Simulation summary

Q: What does DFT-PBE give for a neutral molybdenum monovacancy (site 3 of 3) in trigonal Mo₇TaN₈ (space group P3m1, trigonal) (32-atom cell, from the pure elements)?
A: The formation energy E_f is 0.8 eV.

Q: What does DFT (LDA) give for a neutral sulfur monovacancy (site 6 of 6) in monoclinic TaScS₆ (space group Pm, monoclinic) (32-atom cell, from the pure elements) (remark: doubtful: it includes the strain energy of another functional's geometry)?
A: The formation energy E_f is 3.8 eV.

Task: estimate the RPBE result for a neutral oxygen monovacancy in orthorhombic AuAgO (space group Cmme, orthorhombic) (24-atom cell, from the pure elements) (remark: doubtful: it includes the strain energy of another functional's geometry).
Answer: formation energy E_f -0.7 eV

Task: estimate the DFT (r2SCAN) result for a neutral nickel monovacancy in monoclinic NiIr₂Si₆ (space group C2/m, monoclinic) (36-atom cell, from the pure elements) (remark: doubtful: it includes the strain energy of another functional's geometry).
Answer: formation energy E_f 2.8 eV

Q: What does DFT-PBE give for a neutral O interstitial in MnInAlO4 (space group Imma) (28-atom cell, from the pure elements) (remark: not the ground state; doubtful: it includes the strain energy of another functional's geometry)?
A: The formation energy E_f is 1.7 eV.

Task: estimate the DFT-PBEsol result for neutral antisite silicon on the germanium sublattice (next to 1 Ge, 1 Si and 2 Sn) in monoclinic SnSi₂Ge₃ (space group Cm, monoclinic) (36-atom cell, from the pure elements).
Answer: formation energy E_f 0.1 eV

Task: estimate the PBEsol+D3 result for a neutral phosphorus monovacancy (site 3 of 6) in trigonal Al₂Ga₃InP₆ (space group P3m1, trigonal) (36-atom cell, from the pure elements) (remark: doubtful: it includes the strain energy of another functional's geometry).
Answer: formation energy E_f 3.6 eV

Task: estimate the DFT-PBE result for neutral interstitial calcium in hexagonal AgCaP (space group P6̄2m, hexagonal) (27-atom cell, from the pure elements).
Answer: formation energy E_f 4.4 eV

Q: What does DFT (LDA) give for neutral antisite sulfur on the nickel sublattice (4-fold site) in tetragonal Ni₃S₄ (space group I4₁/amd, tetragonal) (28-atom cell, S-rich) (remark: doubtful: it includes the strain energy of another functional's geometry)?
A: The formation energy E_f is 0.9 eV.

Task: estimate the DFT-PBEsol result for a neutral oxygen monovacancy (site 2 of 3) in orthorhombic SnGe₃O₈ (space group Cmmm, orthorhombic) (24-atom cell, from the pure elements).
Answer: formation energy E_f 4.2 eV

Q: What does DFT-PBEsol give for neutral interstitial selenium in zinc-blende BeSe (54-atom cell, Se-rich) (remark: doubtful)?
A: The formation energy E_f is 4.3 eV.

Q: What does DFT (r2SCAN) give for a neutral Si vacancy (next to 4 C) in Si4C3Ge (space group Amm2) (48-atom cell, from the pure elements)?
A: The formation energy E_f is 3.2 eV.